Simulation summary

Compound & Symmetry & System & Theory & Remark & Result \\
\hline
Ni2Al3 & I4/mmm & ε_[100] = -2.4%, uniaxial & DFT-PBEsol & - & density of states within about 0.2 eV of the Fermi energy 0.263 states/eV per atom; energy difference ΔE with respect to the unstrained lattice 1.354 meV per atom; uniaxial stress (+ tensile, − compressive) -1.421 GPa \\
CoPdAs & P4/nmm & - & DFT (LDA) & - & density of states within about 0.2 eV of the Fermi energy 0.211 states/eV per atom \\
B5P2BiSb2 & R3m & - & DFT-PBEsol & - & density of states within about 0.2 eV of the Fermi energy 0.060 states/eV per atom \\
Na4Si3Ge & Pmm2 & +1% biaxial strain in the (010) plane & DFT (LDA) & - & density of states within about 0.2 eV of the Fermi energy 0.271 states/eV per atom \\
Gd2C & R-3m & ε_[0001] = -2%, uniaxial & PBEsol+U & - & density of states within about 0.2 eV of the Fermi energy 0.569 states/eV per atom; ⟨vF⟩ 3.152 10⁵ m/s; spin polarisation near the Fermi level -8.27 %; largest single-site spin moment (m_max) 7.068 Bohr magnetons \\
AlGa & R-3m & -1% biaxial strain in the (0001) plane & DFT (LDA) & - & density of states within about 0.2 eV of the Fermi energy 0.396 states/eV per atom; ⟨vF⟩ 14.02 10⁵ m/s \\
InGeP & Cm & - & DFT-r2SCAN & - & density of states within about 0.2 eV of the Fermi energy 0.325 states/eV per atom \\
MnOsSi2 & P2_1 & under 12 GPa pressure & DFT (LDA) & - & density of states within about 0.2 eV of the Fermi energy 0.748 states/eV per atom; largest single-site spin moment (m_max) 0.000 Bohr magnetons \\
Mn2Ni3 & R-3m & -1.2% biaxial strain in the (10-10) plane & DFT-PBEsol & doubtful & density of states within about 0.2 eV of the Fermi energy 1.562 states/eV per atom; largest single-site spin moment (m_max) 0.454 Bohr magnetons \\
Hf6RuTeSe & P-6 & - & DFT-PBEsol & - & density of states within about 0.2 eV of the Fermi energy 0.586 states/eV per atom \\
alpha-NbPt3 & - & biaxially strained by -0.5% in the (100) plane & DFT-PBEsol & - & density of states within about 0.2 eV of the Fermi energy 0.602 states/eV per atom; energy difference ΔE with respect to the unstrained lattice 1.311 meV per atom; average in-plane stress (tensile positive) -2.596 GPa \\
Hf3PO & Cmcm & fixed Hf3PN cell & DFT-HSE06 & - & density of states within about 0.2 eV of the Fermi energy 0.393 states/eV per atom \\
BaCaSb & P4/nmm & - & PBEsol+D3(BJ) & - & density of states within about 0.2 eV of the Fermi energy 1.505 states/eV per atom \\
Cd2SnMg2Se5 & I4mm & - & DFT-PBEsol & - & density of states within about 0.2 eV of the Fermi energy 0.146 states/eV per atom \\
Mo2Cu3 & P4/nmm & on the lattice of Ta2Cu3 & MS-PBEl & - & density of states within about 0.2 eV of the Fermi energy 0.657 states/eV per atom \\
LaZn4Ga2 & Cmmm & - & r2SCAN+SOC & - & density of states within about 0.2 eV of the Fermi energy 0.306 states/eV per atom \\